Simulation summary

| Crystal | Case | Functional | Remark | Solute segregation energy from its most stable site in bulk Ir to the most favourable segregation site (negative for exothermic segregation) [eV] |
|---|---|---|---|---|
| fcc Ir Σ5 (210)[001] symmetric tilt grain boundary with Ag segregant | solute coverage 1.21 atoms/nm² | PBEsol | the same calculation in r2SCAN missed its lab check | -0.98 |